Simulation summary

With r2SCAN, we obtain for a Zn atom (neighbours O at 1.99, 2.08, 2.14 and 2.21 Å; H at 1.72 Å; nearest metal In at 3.05 Å; 1.72 Å from the defect) at an O vacancy holding one H (charge -1; as H on metal; the missing O was bonded to 2 Ga and 1 Zn; nearest metals Ga at 1.9 Å, Zn at 2.1 Å, Ga at 2.7 Å, Ga at 3.1 Å and Zn at 3.4 Å) in amorphous-phase InGaZnO4 (remark: such values missed their lab check; a learned potential made the glass; it may ionize in a larger cell; metals trap two of the electrons, and in HSE06 such forms are almost never as stable as charge +1) a ⁶⁷Zn NMR quadrupolar coupling parameter C_Q of -13.7 MHz and an EFG tensor asymmetry of 0.58.

Calculations on a Zn atom (bonded to 5 O at 1.92 to 2.11 Å) in amorphous indium-zinc oxide (2:1 In:Zn) (defect-free, melt-quenched sample 1) with r2SCAN (remark: such values missed their lab check; a learned potential made the glass) yield a ⁶⁷Zn NMR quadrupolar coupling parameter C_Q of -5.5 MHz and an EFG tensor asymmetry of 0.40.

Calculations on a Zn atom (bonded to 5 O at 1.97 to 2.43 Å) in amorphous InGaZnO_x (In/Ga/Zn molar ratio 1/3/6) (defect-free, melt-quenched sample 4) with r2SCAN with semicore states (remark: such values missed their lab check; a learned potential made the glass) yield a ⁶⁷Zn NMR quadrupolar coupling parameter C_Q of 19.9 MHz.

Calculations on a Zn atom (bonded to 4 O; to 5 O without the defect; 2.43 Å from the defect) at interstitial H (charge +1; as a hydroxyl; nearest metals Zn at 2.2 Å, Zn at 2.4 Å, Zn at 2.5 Å, Ga at 2.7 Å and Zn at 2.9 Å) in amorphous gallium-zinc oxide (2:1 Ga:Zn) with r2SCAN (remark: such values missed their lab check; a learned potential made the glass) yield a ⁶⁷Zn NMR quadrupolar coupling parameter C_Q of -21.3 MHz and an EFG tensor asymmetry of 0.77.

With HSE06 on r2SCAN geometries, we obtain for a Zn atom (bonded to 4 O; 2.72 Å from the defect) at an O vacancy (charge +2; the missing O was bonded to 2 In and 2 Zn; nearest metals In at 2.4 Å, Zn at 2.7 Å, In at 2.8 Å, Zn at 3.2 Å and In at 3.6 Å) in amorphous InGaZnO_x (In/Ga/Zn molar ratio 2/1/2) (remark: such values missed their lab check; a learned potential made the glass; includes a lasting rearrangement of the glass) a ⁶⁷Zn NMR quadrupolar coupling parameter C_Q of -35.2 MHz.

With r2SCAN, we obtain for a Zn atom (bonded to 4 O; 3.57 Å from the defect) at interstitial H (charge -1; as H on metal; nearest metals Zn at 1.5 Å, In at 2.0 Å, In at 3.3 Å, Zn at 3.6 Å and In at 3.7 Å) in amorphous InGaZnO_x (In/Ga/Zn molar ratio 1/1/2) (remark: such values missed their lab check; a learned potential made the glass; usually not the lowest form at this charge; includes a lasting rearrangement of the glass) a ⁶⁷Zn NMR quadrupolar coupling parameter C_Q of -21.8 MHz and an EFG tensor asymmetry of 0.36.

Calculations on a Zn atom (bonded to 4 O; 3.13 Å from the defect) at interstitial H (charge +1; as a hydroxyl; nearest metals Zn at 2.3 Å, Zn at 2.5 Å, In at 2.5 Å, In at 2.7 Å and In at 2.9 Å) in amorphous InGaZnO_x (In/Ga/Zn molar ratio 5/1/6) with LAK on r2SCAN geometries (remark: such values missed their lab check; a learned potential made the glass) yield a ⁶⁷Zn NMR quadrupolar coupling parameter C_Q of -17.6 MHz.

Calculations on a Zn atom (bonded to 4 O at 1.92 to 2.03 Å) (the lower in coupling of 2 such) in amorphous In-Zn oxide (In:Zn = 1:1) (defect-free, quenched sample 3) with r2SCAN with semicore states (remark: such values missed their lab check; a learned potential made the glass) yield a ⁶⁷Zn NMR quadrupolar coupling parameter C_Q of -13.2 MHz.

Calculations on a Zn atom (bonded to 4 O; 3.42 Å from the defect) at an O vacancy (charge +2; the missing O was bonded to 4 Zn; nearest metals Zn at 2.2 Å, Zn at 2.6 Å, Zn at 3.0 Å, Ga at 3.1 Å and Zn at 3.2 Å) in amorphous gallium-zinc oxide (1:2 Ga:Zn) with HSE06 on r2SCAN geometries (remark: such values missed their lab check; a learned potential made the glass) yield a ⁶⁷Zn NMR quadrupolar coupling parameter C_Q of 18.2 MHz.

With r2SCAN, we obtain for a Zn atom (bonded to 4 O; 3.69 Å from the defect) at an O vacancy holding one H (charge -1; as H on metal; the missing O was bonded to 4 Zn; nearest metals Zn at 1.1 Å, Zn at 1.6 Å, Zn at 2.2 Å, Zn at 3.2 Å and Zn at 3.3 Å) in amorphous InGaZnO_x (In/Ga/Zn molar ratio 1/1/4) (remark: such values missed their lab check; a learned potential made the glass; metals trap two of the electrons, and in HSE06 such forms are almost never as stable as charge +1; includes a lasting rearrangement of the glass) a ⁶⁷Zn NMR quadrupolar coupling parameter C_Q of -22.9 MHz and an EFG tensor asymmetry of 0.31.

With r2SCAN, we obtain for a Zn atom (bonded to 4 O; 2.29 Å from the defect) at an O vacancy holding two H (charge 0; as two H on metals; the missing O was bonded to 4 In; nearest metals In at 2.3 Å, In at 2.6 Å, In at 2.6 Å, In at 2.8 Å and Zn at 3.0 Å) in amorphous indium-zinc oxide (1:2 In:Zn) (remark: such values missed their lab check; a learned potential made the glass; the sign means little, as η is near 1) a ⁶⁷Zn NMR quadrupolar coupling parameter C_Q of -24.1 MHz and an EFG tensor asymmetry of 0.99.

Calculations on a Zn atom (bonded to 4 O at 1.91 to 2.08 Å) in amorphous InGaZnO_x (In/Ga/Zn molar ratio 2/1/3) (defect-free, melt-quenched sample 1) with LAK on r2SCAN geometries (remark: such values missed their lab check; a learned potential made the glass) yield a ⁶⁷Zn NMR quadrupolar coupling parameter C_Q of -18.3 MHz.

With LAK on r2SCAN geometries, we obtain for a Zn atom (bonded to 4 O at 1.91 to 2.03 Å) in amorphous In-Ga-Zn oxide (In:Ga:Zn = 5:1:3) (defect-free, quenched sample 4) (remark: such values missed their lab check; a learned potential made the glass) a ⁶⁷Zn NMR quadrupolar coupling parameter C_Q of -17.8 MHz.

Calculations on a Zn atom (bonded to 4 O; 2.99 Å from the defect) at interstitial H (charge -1; as H on metal; nearest metals Zn at 1.7 Å, Zn at 1.8 Å, In at 2.7 Å, Zn at 2.7 Å and Zn at 2.9 Å) in amorphous indium-zinc oxide (1:3 In:Zn) with HSE06 on r2SCAN geometries (remark: such values missed their lab check; a learned potential made the glass; usually not the lowest form at this charge) yield a ⁶⁷Zn NMR quadrupolar coupling parameter C_Q of -19.5 MHz.

With HSE06 on r2SCAN geometries, we obtain for a Zn atom (neighbours O at 1.95, 2.01 and 2.03 Å; H at 1.61 Å; nearest metal Ga at 2.91 Å; 1.61 Å from the defect) at an O vacancy holding two H (charge 0; as two H on metals; the missing O was bonded to 2 In, 1 Ga and 1 Zn; nearest metals Ga at 2.2 Å, Zn at 2.2 Å, In at 2.2 Å, In at 2.3 Å and In at 3.6 Å) in amorphous In-Ga-Zn oxide (In:Ga:Zn = 10:1:1) (remark: such values missed their lab check; a learned potential made the glass) a ⁶⁷Zn NMR quadrupolar coupling parameter C_Q of -17.1 MHz and an EFG tensor asymmetry of 0.81.

With r2SCAN with semicore states, we obtain for a Zn atom (bonded to 5 O at 1.98 to 2.27 Å) in amorphous InGaZnO_x (In/Ga/Zn molar ratio 2/2/1) (defect-free, melt-quenched sample 4) (remark: such values missed their lab check; a learned potential made the glass) a ⁶⁷Zn NMR quadrupolar coupling parameter C_Q of -16.4 MHz.